First-principles data

GGA-PBEsol run on fcc Rh Σ5(001) twist GB with Co solute, 1.38 solute atoms per nm² (remark: the same calculation in r2SCAN missed its lab check) finished: min. E_seg, E(most stable segregation site) − E(most stable site in bulk Rh) = -0.14 eV